Formula, Space group, Case, Functional, Remark, Result
ordered Mg₀.₅Cd₀.₅GeP₂, I4̄, C-on-P substitution (CP), "r²SCAN, against HSE06's band edges", -, donor CTL below the CB minimum 2.06 eV; EA − EV 0.12 eV; ionisation energy of the defect's deepest level with respect to the closer band edge 0.12 eV
FeCo5, P4/mmm, -, r²SCAN, -, max. atomic moment 2.99 μB; Js 2.16 T; abs((N_↑ − N_↓)/(N_↑ + N_↓)) at EF 64 %; energetic preference for ferromagnetism over the lowest-lying alternative ordering 225 meV per magnetic atom
Pd₃Cu₁₃, Amm2, -, r²SCAN, -, formation energy per atom -0.06 eV/atom
ZnIn₂GeN₄, I4̄2m, -, r²SCAN+rVV10, -, crystal density 6.62 g/cm^3; E_compound − E_competing phases 45 meV atom⁻¹; cohesive energy 4.01 eV/atom
CuAlTeSe, Cc, neutral vacancy on the Cu sublattice (VCu), r²SCAN, -, total magnetic moment difference (cell with one vacancy minus perfect cell) 0.00 μB
TmMoO4F, P21/c, -, HSE, 4f moments left out, net spin moment 0.00 μ_B/atom
LiLaW₂O₈, P1̄, -, HSE, -, net spin moment 0.00 μ_B/atom
(102)-oriented La₂Cu(SeO₃)₄ surface, P2₁/c, -, r²SCAN, -, ΔE_ads of undissociated H₂ at the r²SCAN level -0.11 eV
ScNi4P3, Amm2, -, r²SCAN, -, bulk modulus B 163 GPa
Ca₂CdSe₃, P3m1, -, r²SCAN+rVV10, -, elastic shear modulus 6 GPa; tensile modulus 17 GPa
Ca₇MgZr₈(BO₃)₁₆, R3̄, spin polarisation off, PBE0, -, formation energy per atom -3.04 eV/atom
CeMo₂Si₂C, P4/mmm, -, r²SCAN, -, net spin moment 0.00 μ_B/atom
Ca3Al2P4, C2/c, -, r²SCAN, -, ion-clamped dielectric constant (r²SCAN) 7.72
(001)-oriented InAsSe surface, Pnma, -, r²SCAN, "on (001), next to In and Se", ΔE‡_diss from H₂(g) (r²SCAN) 1.518 eV; r2SCAN dissociative adsorption energy of H₂ (adjacent fragments) 1.39 eV; r2SCAN TS energy for H₂ dissociation relative to the gas-phase molecule and clean surface 1.52 eV
Zr₄GaC₃, P6₃/mmc, -, r²SCAN, -, bulk modulus B 168 GPa
Ba₄Nb₂O₉, P6̄, -, r²SCAN, -, formation energy per atom -3.14 eV/atom